Simulation summary

formula & case & method & remark & result \\
\hline
Cl/Si0.5Ge0.5(100)-(2×1) at a coverage of one Cl on each dimer atom & etch step (*Ge)GeCl3 + H(g) → *Ge• + GeHCl3(g) (H• breaking the last Ge-Ge back bond; once the site has reacted with 2 Cl2), at a site with one Ge that starts bonded to Cl at 2.17, Cl at 2.17, Cl at 2.19 and Ge at 2.57 Å, whose 2.57 Å bond breaks, 1.22 nm² cell & r²SCAN+rVV10 & includes the strain of a crowded layer; one random arrangement of the alloy & vibrational zero-point correction to ΔE‡ with respect to the pre-reaction adsorption complex 0.02 eV; ZPE correction to the transition-state energy relative to the separated reactants 0.05 eV; ΔZPE for reactant adsorption 0.03 eV \\
hydroxylated α-cristobalite SiO2(101) (single silanols, 4.9 OH/nm²) & reaction O-P(NMe2)2* + H2O → O-P(NMe2)(OH)* + HNMe2 (co-reactant's ligand exchange; following O-H* + P(NMe2)3 → O-P(NMe2)2* + HNMe2; the grafted P is bonded to one O of the surface), slab area 1.63 nm² per cell & r²SCAN+rVV10 & - & ΔZPE‡ relative to the adsorbed pre-reaction complex -0.05 eV; zero-point energy correction to the transition-state energy relative to the separated reactants 0.07 eV; zero-point correction to the adsorption energy of the unreacted molecule 0.12 eV; zero-point contribution to the reaction energy, with reactants and products each at infinite separation 0.05 eV \\
Ge(001)-(2×1) with all other surface sites capped by Cl & reaction GeCl4(g) → GeCl3* + Cl* (dissociative adsorption) at the two atoms of one dimer (bare Ge and bare Ge), periodic surface cell, 2.56 nm² & r²SCAN+rVV10 & - & ΔE_ZPE of the intrinsic activation barrier (adsorbed state → TS) -0.01 eV; zero-point energy correction to the transition-state energy relative to the separated reactants 0.01 eV; zero-point correction to E_ads before reaction 0.02 eV; ZPE contribution to the overall reaction energy, from the separated reactants to the product 0.03 eV \\
amorphous Si3N4 surface with 4.3 F/nm² and 4.3 NH/nm² & etch step (*N)SiF3 + CH3F(g) → *N(CH3) + SiF4(g) (CH3F breaking the last Si-N back bond; once the site has reacted with 2 HF), four-coordinate Si site, Si-F = 1.57/1.58/1.58 Å and Si-N = 1.67 Å in the initial state, 1.67 Å bond dissociates, 1.16 nm² periodic cell & r²SCAN+rVV10 & one patch of a glass that a learned potential made; one site of one small amorphous model; the surface is metastable, as it has a lower form & vibrational zero-point correction to ΔE‡ with respect to the pre-reaction adsorption complex -0.05 eV; ZPE correction to the transition-state energy relative to the separated reactants -0.02 eV; ΔZPE for reactant adsorption 0.03 eV \\
(-111) surface of monoclinic HfO2, hydroxylated with 2.3 terminal and 2.3 bridging OH per nm² & reaction O-H* + ZnMe2 → O-ZnMe* + CH4 (first ligand exchange), slab area 1.31 nm² per cell & r²SCAN+rVV10 & the reference surface relaxed to a lower form & ΔZPE‡ relative to the adsorbed pre-reaction complex -0.13 eV; zero-point energy correction to the transition-state energy relative to the separated reactants -0.07 eV; zero-point contribution to the reaction energy, with reactants and products each at infinite separation 0.01 eV \\
fluorinated wurtzite ZnO(10-10), with 11.9 F per nm² & ligand transfer F* + SiI(CH3)3 → I* + SiF(CH3)3, which hands I to a top Zn atom (originally bonded to 4 F and 1 O), 1.34 nm² cell & r²SCAN+rVV10 & the surface is metastable, as it has a lower form & change in zero-point energy from the adsorbed state to the transition state -0.02 eV; zero-point energy correction to the transition-state energy, relative to the separated reactants -0.02 eV; ΔZPE of adsorption before reaction 0 eV; zero-point contribution to the reaction energy with reactants and products both at infinite separation 0.01 eV \\
clean InN(10-10) & reaction C3H8(g) → CH(CH3)2* + H* (dissociative adsorption; CH(CH3)2 goes to the In atom and H to the N atom) at two top atoms that face each other across a trough (bare In and bare N), 1.61 nm² cell & r²SCAN+rVV10 & - & ΔE_ZPE of the intrinsic activation barrier (adsorbed state → TS) -0.15 eV; zero-point energy correction to the transition-state energy relative to the separated reactants -0.13 eV; zero-point correction to E_ads before reaction 0.02 eV; ZPE contribution to the overall reaction energy, from the separated reactants to the product 0.00 eV \\
F-terminated Si(100)-(2×1) (one F per dimer atom) & etch step (*Si)SnF3 → *SiF + SnF2(g) (SnF2 leaving; once the site has reacted with 2 F2; Sn in place of the reacting Si atom), supercell cross-section 1.18 nm² & r²SCAN+rVV10 & - & zero-point energy change from initial to transition state -0.04 eV \\
Cl-covered Ge(001)-2×1 & reaction SiH2Cl2(g) + Cl* → H* + SiHCl3(g) (exchange with a surface group; the two bonds swap partners) at a surface Sn atom next to Ge, 2.56 nm² cell & r²SCAN+rVV10 & - & ΔE_ZPE of the intrinsic activation barrier (adsorbed state → TS) -0.02 eV; zero-point energy correction to the transition-state energy relative to the separated reactants 0.00 eV; zero-point correction to E_ads before reaction 0.02 eV; ΔE_ZPE of the overall reaction, from separated reactants to separated products -0.03 eV \\
hydroxylated α-Al2O3(0001) with 15.3 bridging OH per nm² & reaction O-H* + (O)2GaEt* → (O)3Ga* + C2H6 (later ligand exchange; following O-H* + GaEt3 → O-GaEt2* + C2H6 and then O-H* + O-GaEt2* → (O)2GaEt* + C2H6; the grafted Ga is bonded to two O and one OH of the surface), slab area 1.37 nm² per cell & r²SCAN+rVV10 & - & ZPE correction to the forward activation energy -0.13 eV; zero-point correction to the reaction energy to the separated products -0.04 eV \\
otherwise H-covered cubic SiC(001)-2×1 (3C polytype) & reaction C2H5* → H* + C2H4(g) (β-hydride elimination; the group's β H atom goes to the Si atom that bore the alkyl) at the two atoms of one dimer (Si-C2H5 and Si-H), periodic surface cell, 1.52 nm² & r²SCAN+rVV10 & other bonds change too & zero-point energy difference between transition state and initial state -0.16 eV; zero-point energy correction to the reaction energy to the separated products -0.21 eV \\
adsorbate-free GaAs(110) & reaction Si2H6(g) → SiH3* + SiH3* (dissociative adsorption; SiH3 goes to the Ga atom and SiH3 to the As atom) at two top atoms that face each other across a trough (bare Ga and bare As), periodic surface cell, 1.35 nm² & r²SCAN+rVV10 & - & ΔE_ZPE of the intrinsic activation barrier (adsorbed state → TS) -0.04 eV; zero-point energy correction to the transition-state energy relative to the separated reactants -0.01 eV; zero-point correction to E_ads before reaction 0.03 eV; ZPE contribution to the overall reaction energy, from the separated reactants to the product 0.05 eV \\